1. hexagonal SrNiO3 (P63/mmc), +1.6% biaxial strain in the (11-20) plane: hybrid DFT (HSE06) theoretical bandgap 3.1 eV
2. WTi2Si2C5 (R3m, #160): TM DOS within ~0.2 eV of EF 0.330 states/eV per atom
3. CaPdAl6 (P4/mmm): PET-OMAD-S (machine-learned potential) mean atomic volume 19 Å³ per atom
4. Hf3TiIr6 (Amm2): SG4 DOS within ~0.2 eV of EF 0.818 states/eV per atom